Computed values

## Ca3Mg2Cu2P4 (space group #164), Cl at an interstitial site (Cl(i))
the study of a defect (r²SCAN, against HSE06's band edges) results
defect formation energy E_f (E_F at midgap, most favorable chemical potentials): 2.87 eV
interstitial formation energy at mid-gap (elemental reference): 0.07 eV

## LuAl3C3 (space group #194), Mg on the Lu site (Mg(Lu))
the study of a defect (r²SCAN, against HSE06's band edges) results
defect formation energy E_f (E_F at midgap, most favorable chemical potentials): 0.15 eV

## TbCuW2O8 (space group #2), Al at an interstitial site (Al(i))
the study of a defect (r²SCAN, against HSE06's band edges) results
defect formation energy E_f (E_F at midgap, most favorable chemical potentials): 4.25 eV
interstitial formation energy at mid-gap (elemental reference): -1.82 eV

## Be2GeSiN4 (space group #82), Mn on the Ge site (Mn(Ge))
the study of a defect (r²SCAN, against HSE06's band edges) results
defect formation energy E_f (E_F at midgap, most favorable chemical potentials): 1.64 eV

## FeGeSi30 (space group #1), S at an interstitial site (S(i))
the study of a defect (r²SCAN, against HSE06's band edges) results
defect formation energy E_f (E_F at midgap, most favorable chemical potentials): 1.96 eV

## InAl3N4 (space group #8), Cr on the Al site (Cr(Al))
the study of a defect (r²SCAN, against HSE06's band edges) results
defect formation energy E_f (E_F at midgap, most favorable chemical potentials): 0.97 eV

## ThTi2O6 (space group #12), F on the O site (F(O))
the study of a defect (r²SCAN, against HSE06's band edges, with one trapped carrier's self-interaction removed) results
defect formation energy E_f (E_F at midgap, most favorable chemical potentials): -1.32 eV

## Sr2Al2O5 (space group #46), Ni at an interstitial site (Ni(i))
the study of a defect (r²SCAN, against HSE06's band edges) results
defect formation energy E_f (E_F at midgap, most favorable chemical potentials): 2.83 eV
interstitial formation energy at mid-gap (elemental reference): 2.83 eV